Simulation summary

formula & space group & system & method & remark & result \\
\hline
gas-phase ligand exchange Pt(MeCp)(CH3)3 + Si2H6 → PtH(MeCp)(CH3)2 + CH3SiH2SiH3 & - & - & r²SCAN-D4//ωB97X-D3(BJ) & not checked against measurements & reaction enthalpy at 298 K -52.5 kJ/mol \\
LaAlO3 glass & - & reaction La-O + NH3 → La-NH2 + H-O of one molecule with one La-O bond, at one 2.59 Å bond picked as typical, with the attacked La bonded to 7 O, and the leaving O to 1 Al and 3 La at angles of 92°, 99° and 102° to the bond & PBE0-D3(BJ) on r²SCAN+rVV10 geometries & barely checked against measurements; a learned potential made the glass; other bonds change too; probably about 0.2 eV too low, to judge by coupled cluster on molecules; the search is unsure in glasses with a metal; a higher saddle may lie on the way & transition-state energy (relative to the free gas and the empty glass) 1.97 eV; activation barrier (from the molecule's lowest state beside the bond) 1.89 eV \\
a Si dangling bond (backed by two Si and one O) near the interface of SiO2 on Si(001) & - & 1.2 Å into the Si from interface 1, total charge 0, reaction: Si• + H2 → Si-H + H & RPBE & one path at one site in one model; the released atom ends up bonded, not free; the same calculation in HSE06 missed its lab check & energy of the initial state relative to the neutral dangling bond alone and H2 in the gas 0.35 eV; energy of the transition state relative to the neutral dangling bond alone and H2 in the gas 1.27 eV; energy of the final state relative to the neutral dangling bond alone and H2 in the gas 0.13 eV; reaction energy from separated reactants to separated products 1.11 eV \\
amorphous In-Ga-Zn oxide (In:Ga:Zn = 5:1:3) & - & O atom (bonded to 2 In and 2 Zn; 3.86 Å from the defect) at interstitial H (charge +1; as a hydroxyl; nearest metals Zn at 2.4 Å, In at 2.5 Å, In at 2.8 Å, In at 3.0 Å and In at 3.1 Å) & LAK on r²SCAN geometries & such values missed their lab check; a learned potential made the glass & quadrupole coupling C_Q of ¹⁷O -1.24 MHz \\
wz-ZnO:Li,B with 16.7% Li and 16.7% B as percentages of all cation sites & - & stress-free, one quasi-random Zn32Li8B8O48 cell & HSE06 on r²SCAN+rVV10 geometries & this method missed its lab check & calculated band gap (counting any defect levels) 3.02 eV \\
gaseous Co(SiH3)(CO)2 & - & name: dicarbonyl(silyl)cobalt & ωB97M-V//ωB97X-D3(BJ) & not checked against measurements; a ground state's spin is unsure & adiabatic ionization energy (the cation is rearranged) 7.01 eV; adiabatic electron affinity 1.75 eV \\
aqueous Si–O hydrolysis (cluster: Si(OSiH3)(OH)2-OSiH3, model for: SiO2, reagent: H2O, assisting species: H2SO4) & - & 3 further explicit waters, etchant at 1 mol/L, its parts already together, associative path & r²SCAN-D4/SMD//B3LYP-D4 & this method missed its lab check & Gibbs energy of the product complex relative to the separated reactants (25 °C) 35.3 kJ/mol \\
breaking of the Si-O bond in a cluster model of SiO2, Si(OSiH3)(OH)2-OSiH3, on reaction with HF in the aqueous phase & - & 2 further explicit waters, etchant at 1 mol/L, associative path & LC-ωPBE-D3(BJ)/SMD//B3LYP-D4 & this method missed its lab check & Gibbs energy barrier at 25 °C (largest rise from the reactants or any minimum reached first) 70.3 kJ/mol; log10 of the Eyring rate per bond in s⁻¹ (25 °C, 1 mol/L of etchant) 0.5 \\
zinc-blende CdS & F-43m & Zn on Cd's site, in the growth that favours it most, with chemical potentials relative to the elements of -1.97 eV for Zn and -1.61 eV for Cd & r²SCAN with HSE06 band edges & not checked against measurements & formation energy with Fermi level at valence band top (charge +2) 0.65 eV; formation energy with Fermi level at valence band top (charge 0) 0.13 eV; formation energy with Fermi level in mid gap 0.13 eV \\
amorphous InGaZnO with metal composition In:Ga:Zn = 1:1:4 in atomic ratio & - & - & DD-PBE0 & a learned potential made the glass; larger cells give narrower gaps & calculated gap with tail states 3.28 eV \\
O2 interstitial in amorphous In-Ga oxide with a cation ratio of In:Ga = 1:2 & - & at a site beside a void where it rests at charge 0 as a triplet O2 molecule, with O bonded to In at 2.48 Å, and O bonded to no metal & HSE & a learned potential made the glass; not checked against measurements, and a related check on crystals missed; one site in one model & effective correlation energy U 0.08 eV \\
Mo(110) (clean surface) & - & reaction C4H9S* → C4H8 + SH* at a full inhibitor layer of butanethiol (bound by BuSH → C4H9S* + ½ H2; 5.9 per nm²), 1.54 nm² cell & transition-state theory on r²SCAN+rVV10 & this method missed its lab check on layers' densities and losses; a higher saddle may lie on the way; the loss may only thin the layer; with estimated vibrations & log10 of the net rate per site in s⁻¹, ignoring competing reactions (150 °C) -9.2; log10 of the net rate per site in s⁻¹, ignoring competing reactions (250 °C) -4.9; log10 of the net rate per site in s⁻¹, ignoring competing reactions (350 °C) -2.0; log10 of the net rate per site in s⁻¹, ignoring competing reactions (450 °C) 0.1 \\
clean (100) surface of TiN & - & reaction MoCl5 → MoCl4* + Cl* at a full inhibitor layer of butyltrihydroxysilane (bound by Si(nBu)(OH)3 → SiC4H11O3* + ½ H2; 5.6 per nm²), 1.78 nm² cell, gas at 10 Pa & transition-state theory on r²SCAN+rVV10 & not checked against measurements; a surface atom is drawn up, over an unknown barrier; from a constrained structure, not a true saddle; the adsorbed precursor is ionized, so this holds only at about one per cell; with estimated vibrations & Arrhenius activation energy of the reaction from the adsorbed state (400 °C) 4.94 eV; log10 of the prefactor of the reaction from the adsorbed state in s⁻¹ (400 °C) 10.8; log10 of the rate constant of the reaction from the adsorbed state in s⁻¹ (400 °C) -26.2 \\
bulk ZnO (P63mc) in which yttrium occupies 2.78% of the zinc positions (impurity density 1.2×10²¹ cm⁻³) & - & periodic array of neutral dopants, at the undoped r2SCAN lattice, no spin-orbit coupling & TASK on r²SCAN geometries & not checked against measurements & number of free electrons per dopant 1 \\
4H-SiC & P6_3mc, #186 & complex of As on the Si site and a C vacancy defect (As_Si–Vac_C), on the hexagonal site of C and the hexagonal site of Si, net spin 0 μB at charge +1 and 1 μB at charge 0 & HSE & the carrier changes its orbital on the way; such barriers missed their lab check, and real ones can be far lower & Marcus capture barrier (electron capture at charge +1) 0.13 eV; Marcus capture barrier (hole capture at charge 0) 0.96 eV \\
Nb at the Mo/TiN coincidence phase boundary, (110) plane of Mo against the N-terminated (111) plane of TiN & - & one solute atom per 0.98 nm², matched at 14:13 surface cells, rotated by 0.8°, TiN strained by 0.2% and -2.7% & GGA-PBEsol & the same calculation in r2SCAN missed its lab check; an idealized interface, with no sites tried inside the TiN; the fracture surfaces are metastable & Rice-Wang change in the work of separation per solute atom (negative if embrittling) (solute on the TiN fracture surface) -2.33 eV \\